{"compound": "Ti2TaOs2Au2", "space_group": "I4/mmm", "method": "r²SCAN", "ρ_calc [g cm⁻³]": 15.74, "energy relative to the most stable decomposition products [meV atom⁻¹]": 112, "cohesion energy [eV/atom]": 6.22, "DOS at EF [per eV per atom]": 0.78}
{"compound": "PbMoO5", "space_group": "C2/c", "method": "r2SCAN+U", "net spin moment [μ_B/atom]": 0.00}
{"compound": "LiCa3AlAs2S2", "space_group": "P2/m", "method": "G0W0@r2SCAN (with r2SCAN's spin-orbit coupling added)", "theoretical G0W0+SOC direct band gap [eV]": 2.31, "theoretical Eg,dir − Eg (G0W0+SOC) [eV]": 0.04}
{"compound": "CaTi3SiN2", "space_group": "P4/nmm", "method": "r²SCAN", "ΔHf [eV/atom]": -1.36}
{"compound": "KAl2O2N", "space_group": "Amm2", "system": "(100) surface plane", "method": "r2SCAN+rVV10", "semilocal ionization energy [eV]": 4.91, "electron affinity Eea calculated with a semilocal XC functional [eV]": 0.67}
{"compound": "YHf2Re6 intermetallic", "space_group": "Cmcm", "system": "(310) surface plane", "method": "r²SCAN", "γ_surf [J m⁻²]": 2.73}
{"compound": "LiTa(BO3)2", "space_group": "R-3", "method": "r2SCAN+U", "net spin moment [μ_B/atom]": 0.00}
{"compound": "PaNi", "space_group": "Cmcm", "system": "(150) surface, no spin", "method": "r²SCAN", "γ_surf [J m⁻²]": 1.86}
{"compound": "Ru3PdAl4 intermetallic", "space_group": "Pmmm", "method": "r²SCAN", "compression modulus [GPa]": 209}
{"compound": "Ba2Mg2Zn2B3As4N3", "space_group": "P321", "system": "neutral N vacancy, N-rich", "method": "r²SCAN", "energy of formation [eV]": 7.77}
{"compound": "AgInO2", "space_group": "R-3m", "system": "no spin", "method": "r²SCAN", "ΔHf [eV/atom]": -1.13}
{"compound": "AgSi2H2Br", "space_group": "P21/m", "method": "r²SCAN", "net spin moment [μ_B/atom]": 0.00}
{"compound": "Al2TeO6", "space_group": "Pnma", "system": "(101) surface plane", "method": "r²SCAN", "γ_surf [J m⁻²]": 1.60}
{"compound": "zinc-blende GaAs", "method": "r²SCAN", "ΔHf [eV/atom]": -0.45, "measured": "formation enthalpy -71 kJ/mol (298 K)"}
{"compound": "manganese iron nitride (Mn5FeN2)", "space_group": "Cmmm", "method": "r²SCAN", "maximum local moment m_max [μ_B]": 3.97, "FM stabilisation energy against the most favourable competing order [meV per magnetic atom]": -124.8}
{"compound": "Fe2Si", "space_group": "P-3m1", "method": "r²SCAN", "ΔHf [eV/atom]": -0.19, "measured": "Fe2Si (phase not stated): formation enthalpy -77.9 kJ/mol"}